With r2SCAN meta-GGA, we obtain for Cu3Ag3Sn2 (Pmm2) ((1,1) superlattice) a density ρ of 9.414 g/cm³, a mean NN distance of 2.757 Å, a cell parameter a of 4.507 Å, a cell parameter along the b axis of 5.884 Å, a c-axis length of 4.999 Å and an avg. distance from Cu to its 12 NNs of 2.850 Å.
With r2SCAN meta-GGA, we obtain for Hf2ZrTaW4Si4 (Aem2) (2 + 2 superlattice) a density ρ of 12.86 g/cm³, a mean NN distance of 2.592 Å, a cell parameter a of 17.70 Å, a cell parameter along the b axis of 5.082 Å, a c-axis length of 8.481 Å and an avg. distance from Ta to its 15 NNs of 2.991 Å.
Calculations on LaGaTeSe (Pm) (2 + 2 superlattice) with r2SCAN meta-GGA yield a density ρ of 6.266 g/cm³, a mean NN distance of 2.831 Å, a cell parameter a of 6.142 Å, a cell parameter along the b axis of 4.420 Å, a c-axis length of 8.106 Å and a cell angle beta (conventional cell) of 90.45 deg.
With HSE06 hybrid DFT, we obtain for Ba2Sr2SbBiO (Cm) ((2,2) superlattice) a density ρ of 5.505 g/cm³, a mean NN distance of 2.943 Å, a cell parameter a of 18.30 Å, a cell parameter along the b axis of 7.230 Å, a c-axis length of 7.262 Å and a cell angle beta (conventional cell) of 90.02 deg.
With r2SCAN meta-GGA, we obtain for La2Y2PTeSe2 (Pm) ((1,1) superlattice) a density ρ of 5.867 g/cm³, a mean NN distance of 2.915 Å, a cell parameter a of 7.296 Å, a cell parameter along the b axis of 4.217 Å, a c-axis length of 7.514 Å and a cell angle beta (conventional cell) of 109.0 deg.
Calculations on TiN (P-62m) with r2SCAN meta-GGA yield a density ρ of 4.886 g/cm³, a mean NN distance of 2.035 Å, a cell parameter a of 5.100 Å, a c-axis length of 2.801 Å and an avg. distance from N to its 5 NNs of 2.084 Å. In experiments on TiN (face-centred cubic, Fm-3m), the density is 5.4 g/cm³ (298 K).
With r2SCAN meta-GGA, we obtain for Nb5V5Cr2 (Pmmm) ((1,1) superlattice) a density ρ of 7.601 g/cm³, a mean NN distance of 2.624 Å, a cell parameter a of 3.127 Å, a cell parameter along the b axis of 4.215 Å, a c-axis length of 13.64 Å and an avg. distance from V to its 8 NNs of 2.697 Å.
Calculations on HfNbCSe (P-6m2) with r2SCAN meta-GGA yield a density ρ of 9.866 g/cm³, a mean NN distance of 2.381 Å, a cell parameter a of 3.415 Å, a c-axis length of 12.08 Å and an avg. distance from Se to its 6 NNs of 2.748 Å.
Calculations on CsRbHfF4Br2 (P2/m) ((2,2) superlattice) with r2SCAN meta-GGA yield a density ρ of 4.378 g/cm³, a mean NN distance of 2.341 Å, a cell parameter a of 5.406 Å, a cell parameter along the b axis of 6.376 Å, a c-axis length of 13.95 Å and a cell angle beta (conventional cell) of 93.05 deg.
Calculations on ZnCdTi2O6 (R3) ((1,1) superlattice) with HSE06 hybrid DFT yield a density ρ of 5.660 g/cm³, a mean NN distance of 1.909 Å, a cell parameter a of 5.220 Å, a c-axis length of 13.78 Å, an avg. distance from Zn to its 6 NNs of 2.149 Å and an avg. distance from Cd to its 6 NNs of 2.331 Å.
Calculations on TiVMo2Se4Te4 (P3m1) ((2,2) superlattice) with r2SCAN+rVV10 yield a density ρ of 6.551 g/cm³, a mean NN distance of 2.618 Å, a cell parameter a of 3.490 Å, a c-axis length of 53.69 Å, an avg. distance from Ti to its 6 NNs of 2.611 Å and an avg. distance from V to its 6 NNs of 2.572 Å.
Calculations on Tb2CuInC (P4/mmm) with DFT (PBEsol) yield a density ρ of 8.949 g/cm³, a mean NN distance of 2.390 Å, a cell parameter a of 4.926 Å, a c-axis length of 3.887 Å and an avg. distance from Tb to its 2 NNs of 2.463 Å.
With r2SCAN meta-GGA, we obtain for Zr2TaVN2 (P4mm) a density ρ of 8.999 g/cm³, a mean NN distance of 2.130 Å, a cell parameter a of 3.287 Å, a c-axis length of 7.554 Å and an avg. distance from Zr to its 5 NNs of 2.309 Å.
With r2SCAN meta-GGA, we obtain for Cu2InAlS2Te2 (P1) a density ρ of 5.112 g/cm³, a mean NN distance of 2.398 Å, a cell parameter a of 5.746 Å, a cell parameter along the b axis of 5.774 Å, a c-axis length of 7.016 Å and an avg. distance from Te to its 4 NNs of 2.652 Å.
With r2SCAN meta-GGA, we obtain for Ca4Pt4ZnCd (Pmmm) ((1,1) superlattice) a density ρ of 8.589 g/cm³, a mean NN distance of 2.787 Å, a cell parameter a of 4.341 Å, a cell parameter along the b axis of 5.781 Å, a c-axis length of 8.616 Å and an avg. distance from Zn to its 4 NNs of 2.637 Å.
With r2SCAN+rVV10, we obtain for HfTaTeSSe2 (Pm) ((1,1) superlattice) a density ρ of 7.805 g/cm³, a mean NN distance of 2.605 Å, a cell parameter a of 6.286 Å, a cell parameter along the b axis of 3.620 Å, a c-axis length of 12.66 Å and a cell angle beta (conventional cell) of 90.05 deg.